First-principles data

- a-Nb2O5, reaction Nb-O + NH3 → Nb-NH2 + H-O of one molecule with one Nb-O bond, at the transition state, at one 1.86 Å Nb–O bond picked for a low product, with the attacked Nb bonded to 5 O, and the leaving O to 2 Nb at 110° to the bond: r²SCAN+rVV10 (remark: a learned potential made the glass; other bonds change too; the attacked bond doesn't fully break) Bader charge on the attacked Nb atom 2.80 e, QTAIM charge of the leaving O atom -1.15 e, Bader charge of the molecule-derived N -1.38 e, AIM charge on the hydrogen atom being transferred 0.54 e